First-principles data

Si: silicon with 3 P added and 4 Si removed, in charge state +1, structure 44f16a; PBEsol; energy relative to the initial configuration: -1.75 eV